Within r2SCAN+rVV10, SnCl4 adsorbed on amorphous SiO<sub>2</sub> with 4.1 OH per 100 Å² of surface (lateral cell area: 1.45 nm²) (remark: not checked against measurements; one patch of a glass that a learned potential made; the slab has a lower form) is found to have a molecular adsorption energy (negative if bound) of -0.70 eV.